Calculated properties

crystal & symmetry & system & theory & calculated energy band gap [eV] \\
\hline
trigonal Al9Tl3N2 & P-3m1 & - & PBEsol & 0.00 \\
monoclinic C9H3Cl2NO2S & C2/c & under 4.5 GPa & DD-r2SCANH & 4.65 \\
monoclinic SnCd2STe2 & C2/m & - & HSE06 & 0.00 \\
Ti2Nb2Cu3 & P3m1 & - & HISS & 0.00 \\